First-principles data

r2SCAN+rVV10 run on CsNa2Sb (Pmmn) finished: hole effective mass along a = 0.39 mₑ, hole eff. mass (b direction) = 2.1 mₑ, hole effective mass along [001] = 37 mₑ
DFT (r2SCAN) run on rhombohedral Na4Pa3NpN8 (R-3m) finished: conduction-band effective mass = 6.40 mₑ
DFT (r2SCAN) run on LaNi3CuZn (P2/m) finished: 44 component of the elastic stiffness tensor in Voigt notation = 57.8 GPa, 55 component of the elastic stiffness tensor in Voigt notation = 43.1 GPa, 66 component of the elastic stiffness tensor in Voigt notation = 59.3 GPa, 15 component of the elastic stiffness tensor in Voigt notation = 3.9 GPa, 25 component of the elastic stiffness tensor in Voigt notation = -3.9 GPa, 35 component of the elastic stiffness tensor in Voigt notation = -13.9 GPa
DFT (r2SCAN) run on monoclinic VNi2Rh6 (C2/m) finished: mean atoms-in-molecules (AIM) basin volume for V = 9.1 Å3, mean atoms-in-molecules (AIM) basin volume for Ni = 10.7 Å3, mean atoms-in-molecules (AIM) basin volume for Rh = 14.4 Å3
r2SCAN+rVV10 run on monoclinic Mn2CrS6 (C2/m) finished: magnetic moment = 0.90 μ_B/atom
DFT (r2SCAN) run on ZrV6Sn6 (P6/mmm) finished: density of states at the Fermi level with spin-orbit coupling = 0.40 per eV per atom
DFT (r2SCAN) run on rhombohedral Sc8P3OS4 (R-3m) finished: G-modulus = 72.9 GPa, tensile modulus = 178 GPa, Poisson ratio = 0.22, density ρ = 3.57 g/cc, K = 107 GPa, universal elastic anisotropy index = 0.31
DFT (r2SCAN) run on orthorhombic BaCu5As3 (Cmcm) finished: formation energy per atom = -0.36 eV/atom
r2SCAN+rVV10 run on HgZn2Br6 (C2/c) finished: zz component of the Zn electric-field-gradient tensor in its principal axis system = -1.85 ×10²¹ V/m², zinc electric field gradient (EFG) asymmetry parameter = 0.88, magnitude of CQ(Zn) = 5.45 MHz, position of the highest-frequency peak in the zinc NQR spectrum = 1.47 MHz
r2SCAN+U+rVV10 run on tetragonal K3FeCl5 (I422) finished: magnetic moment = 0.00 μ_B/atom
DFT (r2SCAN) run on orthorhombic TmCuS2 (Pnma) finished: VB1–VB2 splitting = 0.01 eV
DFT (r2SCAN) run on hexagonal Fe3GaSn2 (P6/mmm) finished: log-log slope of magnetic moment versus volume = 0.91, K = 107 GPa
DFT (r2SCAN) run on monoclinic Ag6Zn5 (C2/m) finished: N_4d(EF) of Ag in states/(eV·Ag atom) = 0.032, N_3d(EF) of Zn in states/(eV·Zn atom) = 0.005
DFT (r2SCAN) run on monoclinic Ni3Cu4Zn (C2/m) finished: largest magnetic moment from the spin density integrated over an atomic sphere = 0.30 μ_B
DFT (r2SCAN) run on rhombohedral Sc4AgInAl2 (R-3m) finished: average volume per atom = 20.4 Å^3/atom
r2SCAN+rVV10 run on tetragonal Rb2AuO2 (I4/mmm) finished: bulk modulus divided by modulus of rigidity = 2.43, longitudinal acoustic velocity = 2.94 km s⁻¹, transverse elastic wave velocity vt = 1.51 km s⁻¹, average sound velocity = 1.70 km s⁻¹, Debye temperature = 177 K, κL,min = 0.41 W m⁻¹ K⁻¹
DFT (r2SCAN) run on tetragonal Ba2Mg3InGe4 (P-4m2) finished: number of electrons in occupied 5p states per Ba atom = 6.0, Ba 5p-band center vs. EF (occupied states) = -14.00 eV, number of electrons in occupied 5s states per In atom = 1.2, In 5s-band center vs. EF (occupied states) = -6.40 eV, number of electrons in occupied 5p states per In atom = 2.2, In 5p-band center vs. EF (occupied states) = -4.17 eV
DFT (r2SCAN) run on tetragonal NaAgCu2F8 (I-4) finished: average volume per atom = 12.3 Å^3/atom
DFT (r2SCAN) run on monoclinic BaPdO(AsO4) (C2/c) finished: magnitude of CQ(As) = 49.9 MHz, position of the highest-frequency peak in the arsenic NQR spectrum = 26.5 MHz
r2SCAN+SOC run on triclinic GeAsP (P1) finished: band gap Eg including spin-orbit coupling (r2SCAN) = 0.40 eV
DFT (r2SCAN) run on monoclinic CaLaGa3OS6 (P21) finished: 11 component of the elastic stiffness tensor in Voigt notation = 110 GPa, 12 component of the elastic stiffness tensor in Voigt notation = 32.7 GPa, 13 component of the elastic stiffness tensor in Voigt notation = 32.2 GPa, 22 component of the elastic stiffness tensor in Voigt notation = 108 GPa, 23 component of the elastic stiffness tensor in Voigt notation = 47.8 GPa, 33 component of the elastic stiffness tensor in Voigt notation = 107 GPa
r2SCAN+U run on tetragonal MgMn2O4 (I41/a) finished: mean Bader charge on magnesium atoms = 1.75 e, mean Bader charge on manganese atoms = 1.82 e, mean Bader charge on oxygen atoms = -1.35 e
DFT (r2SCAN) run on tetragonal WFe2Pt (I-4m2) finished: density of states at the Fermi level = 0.57 per eV per atom
r2SCAN+rVV10 run on orthorhombic BaGdAuSe3 (Cmcm) finished: energy separation to the next valence band of the same spin = 0.05 eV